According to PBEsol+DMFT, Pd2Sn4Sb (space group R-3m) has a largest lasting moment of a d shell in the paramagnet of 0.010 μB, a largest instantaneous moment of a d shell of 0.701 μB and a mass enhancement of the quasiparticles of 1.006.
According to PBEsol+DMFT, CrZr₂TaC₄ (space group Cmmm, No. 65) has a largest lasting moment of a d shell in the paramagnet of 2.058 μB and a largest instantaneous moment of a d shell of 2.635 μB.
At the PBEsol+DMFT level, ScRh₄In₃ (space group C2/m, No. 12) shows a largest lasting moment of a d shell in the paramagnet of 0.072 μB, a largest instantaneous moment of a d shell of 1.152 μB and a mass enhancement of the quasiparticles of 1.109.
At the PBEsol+DMFT level, TiNi₆Zn (space group P4/mmm, No. 123) shows a largest lasting moment of a d shell in the paramagnet of 0.157 μB and a largest instantaneous moment of a d shell of 1.617 μB.
At the PBEsol+DMFT level, the (0001) surface of VPd3 (space group P63/mmc) (6.6 Å film) shows a largest lasting moment of a d shell in the paramagnet of 2.134 μB and a largest instantaneous moment of a d shell of 2.703 μB.
At the PBEsol+DMFT level, MoIr₈ (1 0 0) (space group I4/mmm, No. 139) (4.1 Å film) shows a largest lasting moment of a d shell in the paramagnet of 0.080 μB, a largest instantaneous moment of a d shell of 1.768 μB and a mass enhancement of the quasiparticles of 1.013.
According to PBEsol+DMFT, CaCoAsO₄F (space group C2/c, No. 15) has a largest lasting moment of a d shell in the paramagnet of 2.887 μB and a largest instantaneous moment of a d shell of 2.907 μB.
At the PBEsol+DMFT level, MnFe4Pt4Ni (space group P4mm) (remark: not the ground state) shows a largest lasting moment of a d shell in the paramagnet of 3.725 μB and a largest instantaneous moment of a d shell of 3.855 μB.
According to PBEsol+DMFT, Ga replacing Ti in rock salt titanium nitride (1 in 16) has a largest lasting moment of a d shell in the paramagnet of 0.103 μB and a largest instantaneous moment of a d shell of 1.435 μB.
According to PBEsol+DMFT, Mn₂Ge (10-10) (space group P-62m, No. 189) (5.6 Å film) has a largest lasting moment of a d shell in the paramagnet of 3.417 μB and a largest instantaneous moment of a d shell of 3.582 μB.
At the PBEsol+DMFT level, Be substituting for Mn (next to 8 Mn) in Mn3Si (space group Fm-3m) (1 in 24) shows a largest lasting moment of a d shell in the paramagnet of 2.246 μB and a largest instantaneous moment of a d shell of 2.710 μB.
At the PBEsol+DMFT level, La4Ni3Pt3Mn2Si8 (space group C2) shows a largest lasting moment of a d shell in the paramagnet of 2.869 μB and a largest instantaneous moment of a d shell of 3.204 μB.
At the PBEsol+DMFT level, K₂V₂HF₃Cl₄ (space group Fmmm, No. 69) shows a largest lasting moment of a d shell in the paramagnet of 2.012 μB and a largest instantaneous moment of a d shell of 2.194 μB.
At the PBEsol+DMFT level, HfCo4Ga3 (space group P4/mmm) shows a largest lasting moment of a d shell in the paramagnet of 0.227 μB, a largest instantaneous moment of a d shell of 1.396 μB and a mass enhancement of the quasiparticles of 1.451.
According to PBEsol+DMFT, Y₂Fe₃Al (space group R-3m, No. 166) has a largest lasting moment of a d shell in the paramagnet of 1.625 μB and a largest instantaneous moment of a d shell of 2.305 μB.
At the PBEsol+DMFT level, In replacing Cu in copper bismuth oxide (space group I4/mmm, No. 139) (1 in 5) shows a largest lasting moment of a d shell in the paramagnet of 0.087 μB and a largest instantaneous moment of a d shell of 0.637 μB.